Computed values

At the r2SCAN meta-GGA level, Li migration by the vacancy mechanism in Ta (space group Im-3m) (on Ta's site, paired with a vacancy of Ta) shows a net atomic charge of Li from Bader analysis, lowest-energy state of 0.82 e, a magnetic moment of Li in the lowest-energy state of 0 μ_B, a relaxation volume Ω_rel of the lowest-energy state of -11.3 Å3 and a minimum Li-Ta distance in the ground state of 2.82 Å.
According to r2SCAN meta-GGA, migration of the lithium interstitial in W2C (space group P-31m) has a net Bader charge of the Li atom in the transition state of 0.79 e, a magnetic moment of Li at the transition state of 0 μ_B, a relaxation volume ΔV_rel at the transition state of 10.0 Å3, a minimum Li-C distance at the transition state of 2.14 Å and a minimum Li-W distance at the transition state of 2.14 Å.